Formula, Case, Theory, Remark, Result
aqueous cleavage of the Si-C bond of Si(OH)2-CH2 in the ring Si(OH)2CH2(SiH2CH2) (a cluster model of SiC or SiCO) by HF, "3 further explicit waters, etchant at 1 mol/L, an alternative to the lowest path found, dissociative path", r2SCAN-D4/SMD//B3LYP-D4, "this method missed its lab check; rough, as a constrained structure stands in for a saddle", Gibbs energy barrier at 25 °C (largest rise from the reactants or any minimum reached first) 97.0 kJ/mol
"Zn–O scission by HF2⁻(aq) in a cluster model of In, Ga, Zn or Sn oxide such as IGZO or ITO (Zn(OH)(H2O)2–OSn(OH)3)", "3 further explicit waters, etchant at 1 mol/L, an alternative to the lowest path found, a path on which the metal first binds the new group", LC-ωPBE-D3(BJ)/SMD//B3LYP-D4, "this method missed its lab check; the metal has fewer neighbors than in many solids, so may react far more easily than its film; the metal may hold too few waters; ωB97M-V's barriers on metals are below measured ones; forms with a further bridge, which can be much lower, were left out", Gibbs energy barrier at 25 °C (largest rise from the reactants or any minimum reached first) 44.6 kJ/mol
aqueous cleavage of the Si-N bond of Si(OPO(OH)2)(OH)2-NHSiH3 (a cluster model of nitride in phosphoric acid) by two HF, "3 further explicit waters, etchant at 1 mol/L, its parts already together, an alternative to the lowest path found, associative path", r2SCAN-D4/SMD//B3LYP-D4, this method missed its lab check; ωB97M-V's Si-N barriers are far below those from measured etch rates, Gibbs energy barrier at 25 °C (largest rise from the reactants or any minimum reached first) 23.3 kJ/mol
"aqueous oxidation of the Si-H bond of Si-H at a corner of a ten-atom cage cut from silicon and capped with H, as on a (111) face (a cluster model of silicon) by H2SO5", "3 further explicit waters, etchant at 1 mol/L, its parts already together, one-step oxidation", r2SCAN-D4/SMD//B3LYP-D4, "this method missed its lab check; B3LYP-D4 and ωB97M-V disagree, so the saddle may be misplaced", "Gibbs energy barrier at 25 °C (largest rise from the reactants or any minimum reached first) 67.7 kJ/mol; log10 of the Eyring rate per bond in s⁻¹ (25 °C, 1 mol/L of preassociated etchant) 0.9"
"oxidation of the Si-Si bond of cluster-model silicon, SiH3-SiH3, by the HO2⁻ ion in water", "1 further explicit water, etchant at 1 mol/L, an alternative to the lowest path found, multistep oxidation", r2SCAN-D4/SMD//B3LYP-D4, this method missed its lab check; with so few waters the barrier may be far off, Gibbs energy barrier at 25 °C (largest rise from the reactants or any minimum reached first) 26.5 kJ/mol
the aqueous oxidation of the Si-C bond of SiF3-CH2SiH3 (a cluster model of SiC or SiCO) by H2O2, "3 further explicit waters, etchant at 1 mol/L, multistep oxidation", ωB97M-V/SMD//B3LYP-D4, "this method missed its lab check; probably too high, as this functional overestimates saddles with a long O-O bond", "Gibbs energy barrier at 25 °C (largest rise from the reactants or any minimum reached first) 132.3 kJ/mol; log10 of the Eyring rate per bond in s⁻¹ (25 °C, 1 mol/L of etchant) -10.4; log10 of the second-order Eyring rate constant per bond in L mol⁻¹ s⁻¹ (25 °C, dilute limit) -10.4"
"Si–Si bond-breaking reaction of HF2⁻ with SiH3-SiH3, a cluster model for silicon, in water", "6 further explicit waters, etchant at 1 mol/L, direct path with no adduct", r2SCAN-D4/SMD//B3LYP-D4, this method missed its lab check, "Gibbs energy barrier at 25 °C (largest rise from the reactants or any minimum reached first) 100.2 kJ/mol; log10 of the Eyring rate per bond in s⁻¹ (25 °C, 1 mol/L of etchant) -4.8"
Ge–H bond oxidation by peracetic acid (PAA) in water for the Ge(GeH3)(SiH3)2-H cluster model of SiGe, "3 further explicit waters, etchant at 1 mol/L, one-step oxidation", PBE0-D3(BJ)/SMD//B3LYP-D4, "this method missed its lab check; B3LYP-D4 and ωB97M-V disagree, so the saddle may be misplaced; ωB97M-V's barriers for Ge and SiGe are far above those from measured etch rates", "Gibbs energy barrier at 25 °C (largest rise from the reactants or any minimum reached first) 90.7 kJ/mol; log10 of the Eyring rate per bond in s⁻¹ (25 °C, 1 mol/L of etchant) -3.1"
the aqueous oxidation of the Ge-Ge bond of Ge(GeH3)2(OH)-GeH3 (a cluster model of germanium) by H2SO5, "3 further explicit waters, etchant at 1 mol/L, its parts already together, one-step oxidation", LC-ωPBE-D3(BJ)/SMD//B3LYP-D4, "this method missed its lab check; B3LYP-D4 and ωB97M-V disagree, so the saddle may be misplaced; ωB97M-V's barriers for Ge and SiGe are far above those from measured etch rates", "Gibbs energy barrier at 25 °C (largest rise from the reactants or any minimum reached first) 129.1 kJ/mol; log10 of the Eyring rate per bond in s⁻¹ (25 °C, 1 mol/L of preassociated etchant) -9.8"
aqueous-phase scission of the scandium–nitrogen bond in Sc(OH)F(H2O)-NHSc(OH)2(H2O) (a molecular model for ScN) by H3PO4, "3 further explicit waters, etchant at 1 mol/L, an alternative to the lowest path found, a path on which the metal first binds the new group", LC-ωPBE-D3(BJ)/SMD//B3LYP-D4, "this method missed its lab check; the metal has fewer neighbors than in many solids, so may react far more easily than its film; the metal may hold too few waters; ωB97M-V's barriers on metals are below measured ones; forms with a further bridge, which can be much lower, were left out", Gibbs energy barrier at 25 °C (largest rise from the reactants or any minimum reached first) 56.9 kJ/mol
"Si-Ge bond breaking by H2O, with assistance from H3PO4, in the water-solvated Si(GeH3)2(OH)-GeH3 cluster model of SiGe", "3 further explicit waters, etchant at 1 mol/L, direct path with no adduct", LC-ωPBE-D3(BJ)/SMD//B3LYP-D4, this method missed its lab check; ωB97M-V's barriers for Ge and SiGe are far above those from measured etch rates, "Gibbs energy barrier at 25 °C (largest rise from the reactants or any minimum reached first) 111.1 kJ/mol; log10 of the Eyring rate per bond in s⁻¹ (25 °C, 1 mol/L of etchant) -6.7"
"oxidation of the Si-H bond of Si(SiH3)2(OH)-H by H2O2 in HF-containing aqueous solution, Si(SiH3)2(OH)-H modelling Si", "3 further explicit waters, etchant at 1 mol/L, its parts already together, multistep oxidation", LC-ωPBE-D3(BJ)/SMD//B3LYP-D4, this method missed its lab check, "Gibbs energy barrier at 25 °C (largest rise from the reactants or any minimum reached first) 127.0 kJ/mol; log10 of the Eyring rate per bond in s⁻¹ (25 °C, 1 mol/L of preassociated etchant) -9.5"
the aqueous cleavage of the Si-Si bond of SiH(SiH3)2-SiH3 (a cluster model of silicon) by F⁻, "no further explicit waters, etchant at 1 mol/L, associative path", ωB97M-V/C-PCM//B3LYP-D4, "this method missed its lab check; rough, as its top isn't a saddle; with so few waters the barrier may be far off", "Gibbs energy barrier at 25 °C (largest rise from the reactants or any minimum reached first) 64.5 kJ/mol; log10 of the Eyring rate per bond in s⁻¹ (25 °C, 1 mol/L of etchant) 1.5"
Si-Si bond cleavage in Si(NH2)3-SiH3 by OH⁻ in aqueous solution (Si-rich SiN_x cluster model), "3 further explicit waters, etchant at 1 mol/L, associative path", ωB97M-V/C-PCM//B3LYP-D4, this method missed its lab check, "Gibbs energy barrier at 25 °C (largest rise from the reactants or any minimum reached first) 58.4 kJ/mol; log10 of the Eyring rate per bond in s⁻¹ (25 °C, 1 mol/L of etchant) 2.6"
"SiF3-N(SiH3)2 + H3O⁺ acid hydrolysis reaction in water (Si–N cleavage, silicon nitride cluster model)", "1 further explicit water, etchant at 1 mol/L, an alternative to the lowest path found, associative path", LC-ωPBE-D3(BJ)/SMD//B3LYP-D4, this method missed its lab check; with so few waters the barrier may be far off; ωB97M-V's Si-N barriers are far below those from measured etch rates, Gibbs energy barrier at 25 °C (largest rise from the reactants or any minimum reached first) 92.6 kJ/mol
"Si(CH3)(OH)2–OSiH3 + HF (aqueous Si–O cleavage, low-k organosilicate cluster model)", "no further explicit waters, etchant at 1 mol/L, associative path", r2SCAN-D4/SMD//B3LYP-D4, this method missed its lab check, "Gibbs energy barrier at 25 °C (largest rise from the reactants or any minimum reached first) 91.8 kJ/mol; log10 of the Eyring rate per bond in s⁻¹ (25 °C, 1 mol/L of etchant) -3.3"
the aqueous oxidation of the Ge-Ge bond of Ge(SiH3)2(OH)-GeH3 (a cluster model of SiGe) by H2O2, "3 further explicit waters, etchant at 1 mol/L, an alternative to the lowest path found, multistep oxidation", r2SCAN-D4/SMD//B3LYP-D4, this method missed its lab check; ωB97M-V's barriers for Ge and SiGe are far above those from measured etch rates, Gibbs energy barrier at 25 °C (largest rise from the reactants or any minimum reached first) 115.8 kJ/mol
aqueous oxidation of the Si-P bond of SiH2(OH)-PH2 (a cluster model of phosphorus-doped silicon) by H2O2 with HF, "3 further explicit waters, etchant at 1 mol/L, its parts already together, a second alternative to the lowest path found, multistep oxidation", DLPNO-CCSD(T)/CBS//B3LYP-D4 plus ωB97M-V/SMD solvation, this method missed its lab check, Gibbs energy barrier at 25 °C (largest rise from the reactants or any minimum reached first) 97.7 kJ/mol